{"formula": "Y2Sc3GaN6", "sg": "C2/m", "xc": "vdW-DF2", "remark": "doubtful: it includes the strain energy of another functional's geometry", "ΔEf [eV per atom]": -1.49}
{"formula": "L1₂-ordered Pt3Ag", "case": "Ta substituting for Pt, 1 of 24 replaced", "xc": "PBEsol", "ΔE_sub [eV]": -2.28}
{"formula": "Zr8CN7", "sg": "P4/mmm", "case": "neutral N vacancy (site 4 of 4), pure-element reservoirs, 32-atom supercell", "xc": "rMS-RPBEl", "remark": "doubtful: it includes the strain energy of another functional's geometry", "formation energy [eV]": 2.79}
{"formula": "Mn4RhCo3", "sg": "I4/mmm", "case": "(100) slab, 8.1 Å thick", "xc": "BEEF-vdW", "remark": "doubtful: it includes the strain energy of another functional's geometry", "surface energy σ [J/m^2]": 2.32}
{"formula": "Sr3Cu2Sn4", "sg": "C2/m", "case": "(110) slab, 8.5 Å thick", "xc": "r2SCAN", "surface energy σ [J/m^2]": 0.78}
{"formula": "Ga6AsSb5", "sg": "C2", "xc": "PBEsol", "lattice parameter a [Å]": 6.019, "lattice parameter b [Å]": 18.16, "length of lattice vector c [Å]": 6.049}
{"formula": "MgPbS2", "sg": "R-3m", "case": "(11-20) slab, 9.7 Å thick", "xc": "N12", "ionisation energy [eV]": 4.11}
{"formula": "Zr2ZnIn", "case": "(100) film, about 11 Å thick ({110} on the underlying tetragonal axes), with Cd for the outermost In", "xc": "vdW-DF-cx", "density of states within about 0.2 eV of the Fermi energy [states/eV per atom]": 1.122}
{"formula": "MoAl4", "sg": "I4/m", "case": "(001) slab, 10.5 Å thick", "xc": "HSE06", "density of states within about 0.2 eV of the Fermi energy [states/eV per atom]": 0.275}
{"formula": "chalcopyrite ZnGeSb2", "case": "Te substituting for Sb, 1 of 16 replaced", "xc": "PBEsol", "ΔE_sub [eV]": 0.12}
{"formula": "Cs2Ga2As2O", "sg": "C2/m", "xc": "r2SCAN", "average distance between As and its 3 nearest neighbours [Å]": 2.534}
{"formula": "SrRuO3", "sg": "R-3c", "case": "neutral Ru vacancy, 30-atom simulation cell", "xc": "r2SCAN", "density of states within about 0.4 eV of the Fermi energy [states/eV per atom]": 0.299, "spin polarization near the Fermi level [%]": 44.27, "total spin moment ms of the cell [μ_B]": 13.48, "largest atomic spin magnetic moment [μ_B]": 1.556}
{"formula": "MgYTl", "sg": "P-62m", "case": "(10-10) slab, 19.4 Å thick", "xc": "PBEsol", "work function φ [eV]": 3.45}
{"formula": "Hf3Co2Zn3", "sg": "P31m", "case": "neutral N in an interstitial position, pure-element reservoirs, 24-atom supercell", "xc": "r2SCAN", "remark": "doubtful", "formation energy [eV]": -0.79}
{"formula": "Sc2InN3", "sg": "I4/mmm", "xc": "HSE06", "lattice parameter a [Å]": 3.208, "length of lattice vector c [Å]": 13.67, "volumetric mass density [g/cc]": 5.824, "nearest-neighbor distance averaged over all atoms [Å]": 2.227, "average distance between In and its 6 nearest neighbours [Å]": 2.291}
{"formula": "Hf2ZrNbN4", "sg": "R-3m", "case": "(11-20) slab, 7.9 Å thick", "xc": "PBEsol", "density of states within about 0.2 eV of the Fermi energy [states/eV per atom]": 0.492}
{"formula": "TiAgZnIn", "sg": "P4mm", "xc": "PBEsol", "lowest ω_opt(Γ) (< 0 if imaginary) [cm⁻¹]": 82.58}
{"formula": "Ru2CoCuAl4", "sg": "P4mm", "case": "(110) slab, 10.5 Å thick", "xc": "HSE06", "remark": "doubtful: it includes the strain energy of another functional's geometry", "surface energy σ [J/m^2]": 2.02}
{"formula": "RhPt2Al4", "sg": "R-3m", "case": "(10-11) surface, 10.8 Å film", "xc": "r2SCAN+SOC", "work function φ [eV]": 4.05}
{"formula": "La3YBi4", "sg": "Cmmm", "xc": "PBEsol", "ΔEf [eV per atom]": -1.03}
{"formula": "KYSiS4", "sg": "P21", "case": "Bi substituting for Si, 1 of 4 replaced", "xc": "DD-RSH-CAM", "remark": "doubtful", "calculated widest band gap in the vicinity of the Fermi level [eV]": 1.888}
{"formula": "ZrMn6GaGe5", "sg": "P-6m2", "case": "Si substituting for Ge (site 4 of 4), 1 of 15 replaced", "xc": "LDA", "density of states within about 0.4 eV of the Fermi energy [states/eV per atom]": 0.580, "spin polarization near the Fermi level [%]": 14.57, "total spin moment ms of the cell [μ_B]": 35.95, "largest atomic spin magnetic moment [μ_B]": 2.307}
{"formula": "Ti2Pd9Ge", "sg": "P4/mmm", "case": "Zn substituting for Pd (site 3 of 4), 1 in 36", "xc": "r2SCAN+SOC", "remark": "doubtful: it includes the strain energy of another functional's geometry", "ΔE_sub [eV]": 0.20}
{"formula": "BaCu2HfSe4", "sg": "I222", "case": "(100) slab, 12.6 Å thick", "xc": "PBEsol", "surface energy σ [J/m^2]": 0.42}
{"formula": "RhPd", "case": "(11-20) film, thickness: approx. 10 Å", "xc": "N12", "work function φ [eV]": 4.53}
{"formula": "CoPt2", "sg": "I41/amd", "case": "(001) slab, 5.7 Å thick", "xc": "PBEsol", "density of states within about 0.2 eV of the Fermi energy [states/eV per atom]": 1.665, "spin polarization near the Fermi level [%]": -57.07, "largest atomic spin magnetic moment [μ_B]": 2.129}
{"formula": "Ca3Cu2Mn2Sb4", "sg": "P-3m1", "case": "neutral Sb interstitial, 33-atom cell", "xc": "HSE06", "density of states within about 0.4 eV of the Fermi energy [states/eV per atom]": 0.159, "spin polarization near the Fermi level [%]": 6.29, "total spin moment ms of the cell [μ_B]": 1.408, "largest atomic spin magnetic moment [μ_B]": 4.259}
{"formula": "Sc3As2S", "sg": "Immm", "case": "(010) slab, 5.3 Å thick", "xc": "HSE03", "calculated energy band gap [eV]": 0.00}
{"formula": "Sr2PdGe2", "sg": "C2/m", "case": "(010) slab, 8.8 Å thick", "xc": "HSE06", "density of states within about 0.2 eV of the Fermi energy [states/eV per atom]": 0.353}
{"formula": "V4C2Si", "sg": "Cmcm", "case": "neutral C vacancy, 42-atom simulation cell", "xc": "PBEsol", "density of states within about 0.4 eV of the Fermi energy [states/eV per atom]": 0.619}
{"formula": "InGa2AlO6", "sg": "R-3", "case": "(11-20) slab, 7.8 Å thick", "xc": "r2SCAN", "surface energy σ [J/m^2]": 1.38}
{"formula": "V3W3N4", "sg": "P4mm", "case": "(110) slab, 4.1 Å thick", "xc": "r2SCAN", "work function φ [eV]": 3.59}